{"formula": "(111) face of bare gold", "case": "ordered monolayer of the carboxylic acid C13H23F3O2 (R-COOH → RCOO* + ½ H2, R = 12,12,12-trifluorododecyl), 3.92 molecules per nm², 2 per cell", "xc": "r²SCAN+rVV10 on rev-vdW-DF2 geometries", "remark": "not checked against measurements; without the herringbone reconstruction", "reaction energy per molecule relative to the uncoated surface and gas-phase molecules (negative = favorable) [eV]": -0.75, "bare-substrate work function [eV]": 5.30}